We ran r²SCAN+rVV10 on one Xe atom in amorphous GeS2 (at one cell's lowest site, centred 3.81 Å from the nearest atom of the undisturbed glass, closest contact Xe to S 3.88 Å) (remark: not checked against measurements; a learned potential made the glass) and found that its solution energy (from the free gas, negative if bound) is -0.38 eV and its zero-point correction to the solution energy is 0.01 eV.